Computed values

ZrRu2Sn (Fm-3m), +1% biaxial strain in the (001) plane, other dimensions held by DFT-r2SCAN → mean NN distance 2.805 Å, minimum distance from Zr to its nearest neighbors 2.805 Å, longest Zr bond length in the first coordination shell 2.805 Å
MgP2O6 (C2/m) by DFT (LDA) → average electron effective mass 0.48 m_0
L12 CrPd3 (Pm-3m), +4.5% shear strain between [110] and [001] by DFT-PBEsol (remark: not the ground state) → DOS within ~0.2 eV of EF 1.307 states/eV per atom, avg. Fermi velocity vF 2.558 10⁵ m/s, spin polarization ratio near the Fermi energy 57.71 %, maximum atom-resolved spin moment 2.687 μB, elastic strain energy 10.61 meV atom⁻¹, shear stress τ 5.331 GPa
Zr2Ta3Nb3O12 (P1) by DFT-PBEsol (remark: doubtful) → static dielectric constant κ 14.9
Mo2Ti3Mn (R-3m), with the lattice vectors of Ta2Ti3Mn by HSEsol → theoretical E_gap 0.00 eV
RbAg2F3 (Immm) by PET-MAD-S 1.6 (machine-learned potential) → V/N 17.2 Å3/atom
AlTe (Fm-3m), with the lattice vectors of GaTe by DFT-HSE06 (remark: without LO-TO splitting) → maximum zone-center phonon frequency (no LO-TO splitting) 118 cm^-1
ScGa2AlN4 (P-42m), under biaxial strain of -0.8% in the (100) plane by HSE06+BSE → refractive index at 589 nm including excitonic effects 2.542
Ba2AuSb (R-3m) by DFT-r2SCAN → theoretical E_gap 0.90 eV
SnGe5Se5Te (P3m1) by PET-OMat-S (machine-learned potential) → lowest Γ-point phonon frequency excluding acoustic modes (imaginary reported as negative) 29.24 cm^-1
BiAlSb2S6 (R3m) by SevenNet-l3i5+D3(BJ) (machine-learned potential) → V/N 22.1 Å3/atom
Ta2VN3 (P-62c) by DFT-HSE06 → C33 708.5 GPa, C44 199.9 GPa, Poisson's ratio (Hill) 0.247, vL (polycrystal) 6.996 km s⁻¹, S-wave velocity of the polycrystalline material 4.056 km s⁻¹, θD from elastic constants 611.0 K